Simulation summary

## wurtzite ZnS in P63mc, +2.4% uniaxial strain along [11-20], other dimensions held
LDA results
calculated electronic band gap: 2.37 eV
observed: unstrained ZnS (2H, P63mc): band gap = 3.91 eV (2 K, gap at Gamma)

## NbWS3Te in P3m1, -1.6% biaxial strain in the (0001) plane
rev-vdW-DF2 results
calculated electronic band gap: 0.00 eV

## rock salt barium monotelluride in Fm3̄m, cubic, -4.5% strain along the [111] axis, no transverse cell relaxation
PBE+D3 results
calculated electronic band gap: 1.15 eV

## theta-aluminum(III) oxide, at p = 2.5 GPa
HSE06@PBE results
calculated electronic band gap: 6.50 eV
observed: Al2O3 (θ, C2/m) at ambient pressure: band gap = 7.4 eV

## cubic GeO₂ (germanium(IV) oxide) in Pa3̄, cubic
HSE06@PBE results
calculated electronic band gap: 2.14 eV
observed: GeO2 (rutile, P42/mnm): band gap = 4.68 eV

## theta-Al₂Cu, at p = 6 GPa
LDA results
calculated electronic band gap: 0.00 eV
observed: Al2Cu (Al2Cu type, I4/mcm) at ambient pressure: band gap = 0 eV (a metal, no gap)

## KScO2 in R-3m
PBEsol results
calculated electronic band gap: 3.59 eV

## BiSb₃Se₂Te₄, 2D slab
HSE06@PBE results
calculated electronic band gap: 1.05 eV

## hexagonal HfV in P6̄m2, hexagonal
rVV10 results
calculated electronic band gap: 0.00 eV

## hexagonal Ni₂AsBr in P6̄m2, hexagonal, at p = 5 GPa
r2SCAN results
calculated electronic band gap: 0.00 eV

## rhombohedral Li₂NbBiO₆ in R3̄, rhombohedral, -1% (112̄0) biaxial strain
HSE06@PBE results
calculated electronic band gap: 3.11 eV

## tetragonal MgZnO₂ in P4mm, tetragonal, under uniaxial strain of +0.75% in the [001] direction
HSE06@PBE results
calculated electronic band gap: 3.73 eV
observed: Mg0.5Zn0.5O (alloy): band gap = 4.5 eV (film)